Calculated properties

Crystal, Space group, Case, Functional, Result
LuYCBr2, P3m1, "temperature: 300, bands: hse06, carriers: electrons, doping: 19", "AMSET (r²SCAN's bands fitted to HSE06's, with spin-orbit coupling)", "Fröhlich scattering fraction for electrons in the impurity-free crystal at room temperature 97 %; 1/τ_POP (electrons, pure crystal, 300 K) 67.9 per ps; σ (AMSET, ne = 10¹⁹ cm⁻³, T = 300 K) 107 S/cm; Seebeck coefficient calculated with AMSET at room temperature and an electron concentration of 10¹⁹ cm⁻³ -305 uV/K"
defect chalcopyrite zinc indium telluride, -, "temperature: 300, bands: hse06, carriers: electrons, doping: 19", "AMSET (r²SCAN's bands fitted to HSE06's, with spin-orbit coupling)", "Fröhlich scattering fraction for electrons in the impurity-free crystal at room temperature 96 %; 1/τ_POP (electrons, pure crystal, 300 K) 21.9 per ps; σ (AMSET, ne = 10¹⁹ cm⁻³, T = 300 K) 683 S/cm; Seebeck coefficient calculated with AMSET at room temperature and an electron concentration of 10¹⁹ cm⁻³ -117 uV/K"
YMgCBr, "P3̄m1, trigonal", "temperature: 300, bands: hse06, carriers: electrons, doping: 19", "AMSET (r²SCAN's bands fitted to HSE06's, with spin-orbit coupling)", Fröhlich scattering fraction for electrons in the impurity-free crystal at room temperature 90 %; Seebeck coefficient calculated with AMSET at room temperature and an electron concentration of 10¹⁹ cm⁻³ -452 uV/K
K3Au3P2, R-3m, "temperature: 300, carriers: electrons, doping: 19", DFT-r2SCAN, "Fröhlich scattering fraction for electrons in the impurity-free crystal at room temperature 96 %; 1/τ_POP (electrons, pure crystal, 300 K) 123.6 per ps; conduction-band deformation potential 1.2 eV; ion-clamped dielectric constant passed to AMSET 7.3; static relative permittivity supplied to AMSET 13.7; effective polar-optical-phonon (POP) energy 14 meV"